CoTe (cobalt telluride) [P6_3/mmc], (10-10) surface plane, 6.7 Å slab | GGA-PBE | work function: 4.38 eV
B20 NiSi [P213], (001) surface, 6.7 Å film | WC | work function: 4.56 eV [lab value: NiSi (Pnma): work function = 4.82 eV]
(11-20) C2GeMo surface [P3m1], 8.0 Å slab | GGA-PBE | work function: 4.55 eV
Pd-Ni compound PdNi [P-3m1], (10-10) surface plane, 4.6 Å slab | DFT-LDA | work function: 5.38 eV